First-principles data

Crystal & Space group & Theory & Theoretical energy gap [eV] \\
\hline
CuNaS$_{3}$Ti & Pnma & HSE06 & 0.9 \\